At the r2SCAN meta-GGA level, SrLaAuSTe2 (space group Cmcm) (under biaxial strain of -1.6% in the (001) plane) shows a d_max from Au to its first coordination shell of 2.758 Å and an ε⊥ (normal to the (001) plane) of 1.085 %. According to HSE06+D3, AuBr3 (space group P-1) (at 3 GPa) has a d_max from Au to its first coordination shell of 2.474 Å and a ΔV/V of -18.04 %. At the r2SCAN meta-GGA level, Pd4AuSn (space group C2/m) (ε_[001] = -0.75%, uniaxial) shows a d_max from Au to its first coordination shell of 2.884 Å and a mean strain normal to the load axis of 0.275 %. According to r2SCAN meta-GGA, AuGeAs2 (space group C2/m) (under biaxial strain of +2% in the (100) plane) has a d_max from Au to its first coordination shell of 2.821 Å and an ε⊥ (normal to the (100) plane) of -0.528 %. At the r2SCAN meta-GGA level, Cu3Au2Sn (space group C2/m) (-3% biaxial strain in the (010) plane) shows a d_max from Au to its first coordination shell of 3.143 Å. According to r2SCAN meta-GGA, Na4AuIBrCl (space group P2/m) (-1.6% uniaxial strain along [001]) has a d_max from Au to its first coordination shell of 3.030 Å and a mean strain normal to the load axis of 0.489 %. According to r²SCAN+D3(BJ), ZrAuCl6 (space group P-1) (under biaxial strain of -2% in the (010) plane) has a d_max from Au to its first coordination shell of 2.431 Å and an ε⊥ (normal to the (010) plane) of 1.822 %. According to DFT (PBEsol), Ca2Pt5AuAl4 (space group Cmmm) (ε_[001] = +1.5%, uniaxial) has a d_max from Au to its first coordination shell of 2.777 Å and a mean strain normal to the load axis of -0.462 %. At the r2SCAN meta-GGA level, B19 TiAu (space group Pmma) (+1.5% biaxial strain in the (001) plane) shows a d_max from Au to its first coordination shell of 3.006 Å and an ε⊥ (normal to the (001) plane) of -1.336 %. At the DFT (PBEsol) level, InAu2Bi (space group Pm) (at 4 GPa) shows a d_max from Au to its first coordination shell of 3.216 Å and a ΔV/V of -4.040 %. According to r2SCAN meta-GGA, Cs2AuAs (space group Cmcm) (under biaxial strain of +0.75% in the (001) plane) has a d_max from Au to its first coordination shell of 2.504 Å and an ε⊥ (normal to the (001) plane) of -0.770 %. At the r2SCAN meta-GGA level, Au3In (space group Pmmn) (ε_[001] = -1%, uniaxial) (remark: doubtful: two programs disagree under PBEsol) shows a d_max from Au to its first coordination shell of 3.041 Å.